First-principles data

Within r²SCAN, Ga2Si2O7 [C2/c] is found to have a magnetization M of 0.0 μB/atom.

Within r²SCAN, CaBe2Ge2-type BaPt2As2 is found to have a magnetization M of 0.0 μB/atom.

Within r²SCAN, SrCeH4 [P4/mmm] (remark: the magnetic order is undecided) is found to have a magnetization M of 0.2 μB/atom.

Within HSE06, RaLa2Sc2O7 [P4_2/mnm] is found to have a magnetization M of 0.0 μB/atom.

Within r²SCAN, ZnSeO4 [I-4] is found to have a magnetization M of 0.0 μB/atom.

Within r²SCAN, TiV2C3 [Immm] is found to have a magnetization M of 0.0 μB/atom.

Na2BSO4F3 [P-1] was studied in r²SCAN, where its magnetization M equals 0.0 μB/atom.

Hf6ON [R-3] was studied in r²SCAN, where its magnetization M equals 0.0 μB/atom.